r²SCAN run on Au substituting for Si at the Σ13 (510)[001] symmetric tilt grain boundary in diamond-cubic Si, charge 0, one solute atom per 1.51 nm² (remark: not checked against measurements) finished: minimum segregation energy over all sites, relative to a substitutional site in bulk Si (negative if bound) = -0.81 eV